Computed values

compound  space group  system  theory  strong optical absorption onset E_onset at 10 μm⁻¹ [eV]  reflectivity R(λ = 589 nm) [%]  index of refraction n for 589 nm light  absorption index k at 589 nm  index of refraction n for 193 nm light  absorption index k at 193 nm  experiment
orthorhombic gallium indium nitride GaIn2N3  Imm2  -  DFT-HSE06  2.276  20.30  2.561  0.415  2.490  1.050  -
cubic francium potassium scandium chloride Fr2KScCl6  Fm-3m  lattice fixed to that of Fr2KAlCl6  DFT-HSE06  6.040  6.863  1.710  0.000  2.259  0.632  -
Ba2GeS3  C2/c  on the lattice of Sr2GeS3  DFT-HSE06  3.090  21.91  2.760  0.000  1.581  1.702  -
orthorhombic BeZn3TeS3  Amm2  -  BEEF-vdW  3.242  22.29  2.786  0.077  2.027  2.156  -
coesite (SiO2)  C2/c  +1% biaxial strain in the (100) plane  DFT-PBEsol  7.398  6.089  1.655  0.000  1.898  0.004  unstrained SiO2 (coesite, monoclinic, C2/c): refractive index = 1.599 (at 589 nm)
cubic Xe  Im-3m  at 1 gigapascals  DFT (LDA)  6.603  6.596  1.691  0.000  2.150  0.131  Xe (solid, Fm-3m) at ambient pressure: refractive index = 1.443 (at 546.1 nm, solid at the triple point)
cubic SrTiO3  Pm-3m  [001], [110] shear strain component = +4.5%  LAK  3.193  17.99  2.473  0.000  1.642  0.751  unstrained SrTiO3 (Pm-3m): refractive index = 2.49
orthorhombic As2SeO6  Ccce  -  DFT-HSE06  3.576  21.59  2.736  0.000  2.568  1.786  -